With HSE, we obtain for the scandium nickel telluride Sc₇Ni₂Te₂ (space group Imm2) (-3% uniaxial deformation along [100]) a volume of 21.2 Å3/atom.